{"compound": "interstitial H in loosely packed, low-density amorphous InGaZnO4 (5.53 g/cm³)", "system": "averaged over sites", "method": "HSE06 (relaxed in HSE06)", "remark": "a learned potential made the glass; probably too shallow; leaves out levels buried in the valence band, so may be too shallow", "occupied Kohn-Sham level of H relative to the CBM, charge state -1 [eV]": -2.11}